[HSE03] GaAl3As4 (R3m): calculated direct band gap = 1.739 eV; vs observed: Ga0.25Al0.75As (alloy, F-43m): smallest direct gap = 2.42 eV (300 K, Schottky barrier photoresponse)
[HSE06@PBE] smithsonite (ZnCO3), +3% biaxial strain in the (10-10) plane, other dimensions held: calculated direct band gap = 6.060 eV
[revPBE] CSi2O6 (#21): calculated direct band gap = 6.260 eV
[GW (G0W0@PBE)] α-LiAlO2 (#166), -0.75% biaxial strain in the (0001) plane: calculated direct band gap = 9.532 eV
[HSE06@PBE] CaCd2As2 (#164), -1.5% biaxial strain in the (0001) plane, other dimensions held: calculated direct band gap = 0.899 eV
[HSE06] ScGe2SbTe5 (#156), -1% biaxial strain in the (0001) plane: calculated direct band gap = 0.665 eV
[PBEsol] beta-HGaO2: calculated direct band gap = 3.405 eV; vs observed: HGaO2 (α, Pnma): optical gap = 5.27 eV (direct allowed transition, sol-gel dip-coated film on quartz, UV-VIS absorption)
[PBEsol0] Zn5S2Se2Te (#119), +2% uniaxial strain along [001]: calculated direct band gap = 2.654 eV
[HSE06] Pb2SnTiO6 (#160) (remark: doubtful: the step to a band edge, which was taken from another method's bands, may not hold here): calculated direct band gap = 4.329 eV
[WC] SnGeSTe (#8), -1% uniaxial strain along [010]: calculated direct band gap = 0.377 eV
[GLLB-SC] Cu2Se (#224): calculated direct band gap = 3.262 eV; vs observed: Cu2Se (α, Fm-3m): band gap = 1.25 eV
[B3LYP] Cd6SSe2Te3 (#156): calculated direct band gap = 1.196 eV